| crystal | space group | system | method | remark | result |
|---|---|---|---|---|---|
| InF3(01-12) | - | reaction In* + pyridine(g) → In(py)* (py = pyridine) at a top In atom (originally bonded to 6 F), 1.17 nm² cell | RPBE//r2SCAN+rVV10 | not checked against measurements | energy of reaction for ligand uptake -0.33 eV |
| diamond cubic Si | Fd-3m | S on Si's site, charge +1, 1 unpaired electron, no free-carrier scattering, 1e20 defects/cm³ | r2SCAN + T-matrix and Boltzmann transport | this method missed its lab check on dopants that give free carriers; leaves out scattering by the defect's spin or reorientation | mode-averaged phonon-defect scattering rate at 1 THz with only the interatomic force constants (IFCs) perturbed 1.7 ns⁻¹; mode-averaged phonon-defect scattering rate at 1.5 THz with only the interatomic force constants (IFCs) perturbed 14 ns⁻¹; mode-averaged phonon-defect scattering rate at 2 THz with only the interatomic force constants (IFCs) perturbed 130 ns⁻¹; mode-averaged phonon-defect scattering rate at 3 THz with only the interatomic force constants (IFCs) perturbed 160 ns⁻¹; mode-averaged phonon-defect scattering rate at 4 THz with only the interatomic force constants (IFCs) perturbed 98 ns⁻¹; mode-averaged phonon-defect scattering rate at 6 THz with only the interatomic force constants (IFCs) perturbed 110 ns⁻¹ |
| clean TiN(100) vs. a-SiO2 with 4.1 OH/nm² | - | initial uptake of Mo(C6H6)2 after the inhibitor bis(dimethylamino)dimethylsilane (100 Pa; a full layer wherever it stays), precursor at 10 Pa | transition-state theory on optB88-vdW//r2SCAN+rVV10 (no better than guessing on published processes) | r2SCAN+rVV10 missed its lab check on sticking probabilities; first steps on ideal surfaces, not a film's selectivity; one patch of a glass that a learned potential made; the slab has a lower form; this approach missed its lab check on selectivity; uptake on SiO2 is rough; uptake on TiN(100) is rough | log10 of the uptake rate ratio, TiN(100) versus SiO2, 250 °C 3.4; log10 of the uptake rate ratio, TiN(100) versus SiO2, 350 °C 9.6 |
| (010) 180° DW in polar Pca21-phase HfO2 | - | with the tetragonal pattern reversed and the polar layers in register, which is locally Pbca, at +2% biaxial strain across the polar axis | DFT-PBEsol | not checked against measurements | domain wall formation energy (DWE) 11.9 mJ/m²; energy barrier for collective wall migration by one step (O remains in its cation tetrahedron) 634.2 mJ/m²; polarization jump across the domain wall, O kept within its cation tetrahedron 94.2 μC/cm2 |
| Hf0.5Zr0.5O2 (polar orthorhombic Pca2₁) doped with Ga on 6.25% of the cation sublattice and charge-balanced by vacancies on 1.56% of O sites | - | (001) film at -2% biaxial strain, one quasi-random Hf15Zr15Ga2O63 cell | r2SCAN+rVV10 | - | ECN(O) 3.4; mean interatomic distance from O to its bonded neighbors 2.109 Å |
| wet-etch step in which aqueous HF breaks the Si-O bond of SiH3-OSiH3 (a cluster representing HSQ) | - | 3 further explicit waters, etchant at 1 mol/L, associative path | r2SCAN-D4/SMD//B3LYP-D4 | this method missed its lab check; in ωB97M-V/SMD it lies below a neighboring minimum, so is no barrier from that side | free energy of TS1 with respect to the isolated reactants at 25 °C (Si–F formation with 2 H transfers) 41.8 kJ/mol; ΔG(TS2, 2 H transfers) vs. separated reactants at 25 °C 39.0 kJ/mol |
| bare (111)-oriented rhodium surface | - | surface Rh atom (bonded to 9 Rh, and to C and Co of the adsorbate; 0.1 Å above the adsorbate-free surface's top heavy atom) beside the adsorbed product of the step CoCp(CO)2 → Co(C5H5)(CO)* + CO*, coverage 1.01 per nm² | PBEsol ΔSCF on r2SCAN+rVV10 geometries | its lab check passed, but had no case like this; the product may have lower forms | BE(Rh 3d5/2) relative to the Fermi edge with single-line experimental calibration 307.02 eV; ΔEB(Rh 3d5/2) relative to the substrate line -0.20 eV |
| the gas-phase reaction SeCl(OSiMe3) → SeCl + OSiMe3 | - | - | PBE0-D3(BJ) | - | R(Se-O_LG) in the reactant, LG = leaving group 1.762 Å; total bond order to the leaving ligand (Wiberg-Mayer analysis) 0.92; relaxed force constant of the cleaved bond, before cleavage 383 N/m; Bader charge of the leaving ligand in the reactant -0.45 e; electronic bond dissociation energy without fragment relaxation 290 kJ/mol |
| ionizing collision of an electron with a free GaCl2(OH2) molecule producing GaCl(OH2) + Cl⁺ + 2e | - | - | r2SCAN-D4//ωB97X-D3(BJ) | not checked against measurements | thermochemical threshold at 0 K 15.58 eV |
| amorphous form of InGaZnO4 | - | O atom (bonded to 1 In, 1 Ga and 2 Zn; 2.98 Å from the defect) at an O vacancy holding one H (charge +1; as H on metal; the missing O was bonded to 2 Ga and 1 Zn; nearest metals Ga at 1.8 Å, Zn at 2.0 Å, Ga at 2.8 Å, In at 2.9 Å and In at 3.4 Å) | DFT-r2SCAN | such values missed their lab check; a learned potential made the glass; includes a lasting rearrangement of the glass | C_Q(¹⁷O) -3.43 MHz; asymmetry parameter of the nuclear quadrupole interaction 0.34 |
| gas-phase reaction Ni(iPr-fmd)2 → Ni(iPr-fmd) + iPr-fmd | - | iPr-fmd: N,N'-diisopropylformamidinato | a collision-limit estimate on r2SCAN-D4//PBE0-D3(BJ) | not checked against measurements; a ground state's spin is unsure | log10 of an upper bound on the high-pressure rate constant in s⁻¹ at 200 °C -17.2; log10 of an upper bound on the high-pressure rate constant in s⁻¹ at 300 °C -10.3; log10 of an upper bound on the high-pressure rate constant in s⁻¹ at 400 °C -5.6 |
| missing oxygen atom in amorphous In-Ga oxide with an In-to-Ga atomic ratio of 1:1 | - | mean over samples | HISS | a learned potential made the glass; not checked against measurements | percolation barrier for migration, referenced to the deepest site, charge +2 1.65 eV |
| gaseous InEt(hmds) | - | name: (bis(trimethylsilyl)amido)(ethyl)indium | binary-encounter-Bethe (BEB) theory on Hartree-Fock orbitals with an ωB97M-V threshold | not checked against measurements | Maxwellian-averaged ionization rate coefficient at an electron temperature of 2 eV 1.2e-15 m³/s; Maxwellian-averaged ionization rate coefficient at an electron temperature of 3 eV 7.6e-15 m³/s; Maxwellian-averaged ionization rate coefficient at an electron temperature of 5 eV 4.6e-14 m³/s; Maxwellian-averaged ionization rate coefficient at an electron temperature of 10 eV 2.4e-13 m³/s |
| α-cristobalite SiO2(101) slab terminated by 2.4 Me3SiO and 2.4 OH groups per nm² of surface | - | surface C atom (bonded to 3 H, and to O of the adsorbate; 0.2 Å below the adsorbate-free surface's top heavy atom) beside reacted O3 (turned into CH3O3 (with CH3 from the slab, on Si)), coverage 0.61 per nm² | r2SCAN on r2SCAN+rVV10 geometries | one of several forms of this termination; other products may be lower | ground-state Bader charge of C 0.43 e; Bader charge on C in the core-hole state, including the charge of the hole -0.62 e |
| SiH3SiH* on ScSi(010) (Sc/Si termination, cell with c < a < b) | - | - | rev-vdW-DF2 | - | shortest Si_ads–Si_surf distance 2.43 Å; minimum bond length from adsorbed-species silicon to surface scandium 2.71 Å; minimum bond length from adsorbed-species hydrogen to surface scandium 1.99 Å; largest Si-H bond length inside the adsorbate 1.71 Å; Si-Si bond length of the adsorbed species 2.37 Å |
| AlOF in amorphous form | - | reaction Al* + 3 F* + 2 PMe3(g) → Al vacancy + AlF3(PMe3)2(g) at a top Al atom (originally bonded to 4 F and 2 O), in a rebuilt form of the surface, 1.39 nm² cell | ωB97M-V//r2SCAN+rVV10 | not checked against measurements; one site of one small amorphous model | overall reaction energy, normalised to the number of atoms removed 3.28 eV |
| amorphous SiOₓ with x = 1.5 (modelled as Si44O66) | - | reaction Si-Si + NH3 → Si-NH2 + H-Si of one molecule with one Si-Si bond, at one 2.34 Å bond picked as typical, with the attacked Si bonded to 2 O and 2 Si, and the leaving Si to 4 Si at angles of 96°, 97° and 104° to the bond | PBE0-D3(BJ) on r2SCAN+rVV10 geometries | the same calculation in r2SCAN+rVV10 missed its lab check on reaction energies; the glass is a bond-switching model | net reaction energy E_rxn (reference: molecule in vacuum and empty glass matrix, negative values favorable) 0.63 eV |
| gas-phase reaction SiF2I2 → SiF2 + I2 | - | - | optB88-vdW//PBE0-D3(BJ) | not checked against measurements | molar reaction enthalpy at 298 K 246.7 kJ/mol |
| bare Mo(110) | - | C atom (in C5H15N2Si; bonded to 3 H and Si) of reacted SiMe2(NMe2)2 (split into C5H15N2Si (on Mo) and CH3 (on Mo)), coverage 0.89 per nm² | r2SCAN ΔSCF on r2SCAN+rVV10 geometries | its lab check passed, but had no case like this; other products may be lower | BE(C 1s) relative to the Fermi edge with single-line experimental calibration 284.00 eV |
| CH2NH2(ads) → CH2(ads) + NH2(ads) on Ru(0001) | - | - | RPBE//rev-vdW-DF2 | not checked against measurements | ΔEr (each adsorbed species calculated separately) -0.35 eV |
| amorphous In-Ga-Zn oxide (In:Ga:Zn = 1:1:4) | - | Zn atom (neighbours O at 1.94, 1.98 and 2.00 Å; nearest metal Ga at 2.80 Å; 1.84 Å from the defect) at an O vacancy (charge +1; the missing O was bonded to 1 Ga and 2 Zn; nearest metals Zn at 1.8 Å, Ga at 1.9 Å, Zn at 2.3 Å, Zn at 3.5 Å and Zn at 3.6 Å) | HSE06 on r2SCAN geometries | a learned potential made the glass; this form is never the stable one in HSE06 | spin-up minus spin-down s-electron count in the atomic PAW sphere 0.042 electrons; p-orbital spin population in the atom's PAW sphere 0.045 electrons; d component of the site-projected spin magnetisation (PAW sphere) 0.005 electrons |
| monoclinic ZrO2 | P21/c | Ti on Zr's site, charge -2, spin 1, about C1 symmetry, nucleus: Ti with 7 O at 2.15 to 2.35 Å, part of the defect and with the most spin | DD-PBE0 on HSE06 geometries | transition-metal guests' couplings missed their lab check; the orbital term is left out, and may be large | dipolar hyperfine constant T for ⁴⁷Ti (A∥ = a_iso + 2T) -2.98 MHz |
| W (110), bare | - | reaction Hf(OtBu)4 → C16H35HfO4* + H* (by C-H scission; Hf(OtBu)4 = tetrakis(tert-butoxo)hafnium) at a full inhibitor layer of trimethoxy(propyl)silane (bound by Si(nPr)(OMe)3 → SiC5H13O2* + CH2O* + ½ H2; 2.0 per nm²), less one molecule per cell,, 1.48 nm² cell | r2SCAN+rVV10 | not checked against measurements; the reference layer relaxed to a lower form | apparent barrier (transition state vs. separated reactants) -0.55 eV; activation barrier from the adsorbed state 0.75 eV; ΔETS, inhibited minus uninhibited surface, each at its best site 2.36 eV; reaction energy to the adsorbed products, relative to the separated reactants -2.00 eV |
| gaseous RuOBr3 | - | name: tribromooxoruthenium | ωB97X-D3(BJ) | - | Ru Hirshfeld charge 0.57 e; O Hirshfeld charge -0.21 e; least positive Hirshfeld partial charge among the bromine atoms -0.13 e; highest Hirshfeld charge on any Br atom -0.12 e; Ru Hirshfeld spin population 0.61; O Hirshfeld spin population 0.20 |